Computed values

We ran r²SCAN+rVV10 on the etch step SF6(g) → 2 F (each on 2 Hf) + SF4 (on 1 O), with the surface's O-Hf formed, and Hf-O parted (SF6 breaking its S-F bond) on bare (001) surface of monoclinic HfO2 (1.06 nm² surface cell) (remark: the surface is metastable, as it has a lower form) and found that its zero-point vibrational energy correction to the barrier from the adsorbed state is -0.12 eV, its ZPE(TS) − ZPE(separated reactants) is -0.10 eV, its change in zero-point energy on adsorption, before reaction is 0.01 eV and its ZPE correction to the reaction energy (separated reactants → product) is 0.00 eV.
We ran G0W0@ωB97X-D3(BJ)//ωB97X-D3(BJ) on gaseous Zr(SH)3 (name: tris(sulfanyl)zirconium) (remark: not checked against measurements) and found that its ionisation energy of occupied level 7, counted from the highest, degenerate levels grouped is 37.1 eV and its ionisation energy of occupied level 8, counted from the highest, degenerate levels grouped is 37.6 eV.
When In_P near the pseudomorphic In0.5Ga0.5As/InP(001) heterointerface (2.1 Å inside the InP layer from interface no. 1, 4-fold In coordination) is calculated with DFT (r2SCAN) (remark: one site in one model; shallow levels aren't counted), the sole stable charge state within the In0.5Ga0.5As band gap is 0.00 e.
When an O atom (bonded to 2 Ga and 2 Zn; 2.86 Å from the defect) at interstitial H (charge -1; as a hydroxyl; nearest metals Zn at 2.3 Å, Zn at 2.5 Å, Ga at 2.6 Å, Ga at 2.6 Å and Zn at 2.7 Å) in amorphous In-Ga-Zn oxide (In:Ga:Zn = 1:3:6) is calculated with DFT (r2SCAN) (remark: not checked against measurements; a learned potential made the glass; it may ionize in a larger cell; metals trap two of the electrons, and in HSE06 such forms are almost never as stable as charge +1; without the cell's charged background, about 0.2 eV higher per unit of positive charge; with the core hole its sign may differ), the initial-state O 1s core-level binding energy shift relative to the O average in the defect-free film is 0.45 eV and the O 1s binding energy shift in the initial-state approximation, relative to the same atom without the defect is -0.32 eV.
When an O atom (of a hydroxyl; neighbours Ga at 1.89 Å (which has 4 O), Ga at 2.11 Å (5 O); H at 0.971 Å; 0.97 Å from the defect) at interstitial H (charge +1; as a hydroxyl; nearest metals Ga at 2.4 Å, Ga at 2.5 Å, Ga at 3.2 Å, Ga at 3.2 Å and In at 3.5 Å) in a-In–Ga–Zn–O with cation ratio In:Ga:Zn = 2:3:1 is calculated with r²SCAN with half a core hole (remark: such values missed their lab check; a learned potential made the glass; includes a lasting rearrangement of the glass), the O K-edge absorption onset shift relative to the same atom without the defect is 1.74 eV and the O K-edge XANES centroid shift (same atom, with defect minus without) is 0.94 eV.
We ran HSE06 on r²SCAN geometries on selenium-doped germanium (Fd-3m) with a substitutional dopant concentration of 6.8×10²⁰ cm⁻³ (1.56 at.%) (neutral dopants on a regular lattice, r2SCAN cell of the dopant-free crystal, SOC off, L valley used for the CBM) (remark: not checked against measurements; a negative gap means that bands overlap; its carriers are neither clearly free nor bound) and found that its computed gap between occupied and unoccupied bands of the doped supercell at the sampled k-points is -0.018 eV.
When the complex formed by carbon incorporated on the oxygen sublattice and silicon incorporated on the zirconium sublattice in monoclinic zirconium(IV) oxide (space group P2_1/c, No. 14) (charge +3, at a 3-fold site of O, C1 symmetry, local vibrational mode: the highest of 3, mainly a stretch of O-C) is calculated with PBEsol at r²SCAN's lattice (remark: its lab check passed, but had no case like this), the harmonic vibrational frequency is 1249 1/cm.
When a single Si adatom on clean InP(110) is calculated with rev-vdW-DF2 (remark: not checked against measurements; the adatom is metastable, as it's lower once it enters or rearranges the surface), the energy change on adsorbing an isolated atom on the surface (negative if bound) is -2.887 eV.
We ran r²SCAN-D4/SMD//B3LYP-D4 with no outer waters on the aqueous conversion of [Hg(NH2OH)(OH)(H2O)2]⁺ (distorted seesaw, singlet, ligand bound by 1 amine N, protonated at O on N) to [Hg(NH2OH)(OH)]⁺ (linear, singlet, ligand bound by 1 amine N, protonated at O on N) (balanced by liquid water; ligand, in any protonation state: hydroxylamine) (remark: not checked against measurements) and found that its ΔG°(25 °C) is -3.4 kJ mol⁻¹.
We ran DFT-PBEsol on the band of the symmetric C-H stretch of CH2 bonded to C and N (the lower in wavenumber of 2 such; one mode per cell) at the reacting site before the step (O)2Hf(NEtMe)2* + H2O → (O)2Hf(NEtMe)(OH)* + HNEtMe (earlier: Hf(NEtMe)4 binds at O-H and loses NEtMe as HNEtMe, then the grafted group loses NEtMe as HNEtMe to another O-H) on amorphous SiO2 with a surface OH density of 4.1 nm⁻² (cell area 1.5 nm²) (remark: such values missed their lab check in r2SCAN+rVV10; one small patch, and a learned potential made the glass) and found that its harmonic frequency is 2855 1/cm.
We ran transition-state theory on PBEsol on an isolated Pd atom adsorbed at the B-type ledge of Rh(111) (triangular microfacet geometry) (remark: the same calculation in r2SCAN+rVV10 missed its lab check on barriers; the prefactor is assumed, and may be tenfold off) and found that its step-edge exchange rate per path for adatom descent at 25 °C is 13 s⁻¹, its step-edge exchange rate per path for adatom descent at 100 °C is 2300 s⁻¹, its step-edge exchange rate per path for adatom descent at 250 °C is 800000 s⁻¹ and its step-edge exchange rate per path for adatom descent at 400 °C is 2e+07 s⁻¹.
When a P vacancy near the interface of HfO2 on In-terminated InP(001) (4.9 Å into the InP from interface 2, the lower cation-terminated (001) face of InP against HfO2, at a site bonded to 4 In) is calculated with DFT (r2SCAN) (remark: one site in one model; the same calculation in HSE06 missed its lab check), the effective Hubbard correlation energy U of the defect at charge 0 is -0.25 eV, the effective Hubbard correlation energy U of the defect at charge -1 is 0.89 eV and the effective Hubbard correlation energy U of the defect at charge -2 is 0.10 eV.
When gaseous CuCp(C2H4) (name: (cyclopentadienyl)(ethylene)copper) is calculated with G0W0@ωB97X-D3(BJ)//ωB97X-D3(BJ) (remark: not checked against measurements), the ionisation energy of occupied level 13, counted from the highest, degenerate levels grouped is 17.0 eV, the ionisation energy of occupied level 14, counted from the highest, degenerate levels grouped is 17.4 eV, the ionisation energy of occupied level 15, counted from the highest, degenerate levels grouped is 20.0 eV, the ionisation energy of occupied level 16, counted from the highest, degenerate levels grouped is 21.9 eV, the ionisation energy of occupied level 17, counted from the highest, degenerate levels grouped is 25.0 eV and the ionisation energy of occupied level 18, counted from the highest, degenerate levels grouped is 26.4 eV.
We ran RPBE//rev-vdW-DF2 on CF3C(O)2CC(CF3)O(ads) → CF3C(O)CC(CF3)O(ads) + O(ads) on the Ir(100) surface and found that its activation energy from the adsorbed reactant is 0.21 eV.
When a gain peak (mostly the symmetric C-H stretch of CH3 bonded to Ga) in the infrared difference spectrum (after less before, reacting groups only, field normal to the surface, 20 cm-1 line width) of the step O-GaMe2* + H2O → O-GaMe(OH)* + CH4 (earlier: GaMe3 binds at O-H and loses Me as CH4) on amorphous InGaZnO4 with a surface OH density of 6.9 nm⁻² (cell area 1.2 nm²) is calculated with r²SCAN+rVV10 (remark: not checked against measurements; one small patch, and a learned potential made the glass; the product may have lower forms), the IR intensity gain per cell, expressed as a single line of equal peak height is 7.8 km/mol.
When an O atom (of a hydroxyl; neighbours Ga at 1.83 Å (which has 4 O); H at 0.983 Å; 0.98 Å from the defect) at interstitial H (charge -1; as a hydroxyl; nearest metals Ga at 2.3 Å, Ga at 2.5 Å, Ga at 2.6 Å, Ga at 2.7 Å and Ga at 2.7 Å) in amorphous In-Ga oxide (In:Ga = 1:5) is calculated with LAK on r²SCAN geometries (remark: such values missed their lab check; a learned potential made the glass; metals trap two of the electrons, and in HSE06 such forms are almost never as stable as charge +1; includes a lasting rearrangement of the glass; the sign means little, as η is near 1), the ¹⁷O QCC (C_Q) is -5.84 MHz and the EFG asymmetry parameter η is 0.96.